## interstitial C near the interface of nitrided SiO2 on 4H-SiC(11-20), 2.3 Å into the 4H-SiC from interface 2, bonded to 1 C + 1 N + 1 Si at charge +2, bonded to 4 Si at charge -1
TASK results
remark: one site in one model; the defect moves or rebonds away from this site; its depth differs with its charge; the same calculation in HSE06 missed its lab check
transition level above valence band of 4H-SiC (0/-1): 2.75 eV